formula  system  theory  remark  result
clean TiN(100) surface  reaction [C4H7O]* + MoF6 → F* + [C4H7O]MoF5* at a full inhibitor layer of butanal (bound by butanal → C4H7O* + ½ H2; 5.6 per nm²), less one molecule per cell,, 10 Pa gas pressure, 1.78 nm² cell  transition-state theory on rev-vdW-DF2//r2SCAN+rVV10  not checked against measurements; a lower path may exist; from a constrained structure, not a true saddle; the product can fall back, so it assumes a further step that takes 1 s; the top may be a constrained point on the way into the layer; with estimated vibrations  common logarithm of the net per-site reaction rate in s⁻¹ at 250 °C, competition from other reactions ignored -10.8; common logarithm of the net per-site reaction rate in s⁻¹ at 400 °C, competition from other reactions ignored -8.4; common logarithm of the net per-site reaction rate in s⁻¹ at 550 °C, competition from other reactions ignored -6.9
OH-terminated amorphous HfO2 (6.7 OH nm⁻²)  reaction [C2H3O2]* + HfCp2Me2 → Me* + [C2H3O2]Hf(C5H5)2Me* (HfCp2Me2 = bis(cyclopentadienyl)dimethylhafnium) at a full inhibitor layer of acetic acid (bound by AcOH + OH* → C2H3O2* + H2O; 6.7 per nm²), 10 Pa gas pressure, 1.19 nm² cell  transition-state theory on HSE06-D3(BJ)//r2SCAN+rVV10  not checked against measurements; from a constrained structure, not a true saddle; one patch of a glass that a learned potential made; the product can fall back, so it assumes a further step that takes 1 s; with estimated vibrations  common logarithm of the net per-site reaction rate in s⁻¹ at 150 °C, competition from other reactions ignored -27.5; common logarithm of the net per-site reaction rate in s⁻¹ at 250 °C, competition from other reactions ignored -25.2; common logarithm of the net per-site reaction rate in s⁻¹ at 350 °C, competition from other reactions ignored -23.7